{"formula": "Al diffusion along the coincidence interface of Cu(111) with Ti(0001)", "case": "matched at 4:3 surface cells, rotated by 30°, Ti strained by -0.6% and -0.6%", "xc": "PBEsol", "remark": "the same calculation in r2SCAN missed its lab check; an idealized interface", "energy of the substitutional Al above the most stable state of Al there [eV]": 0.00, "energy of the pair of substitutional Al and a vacancy on Cu sites above the most stable state of Al there [eV]": 0.68}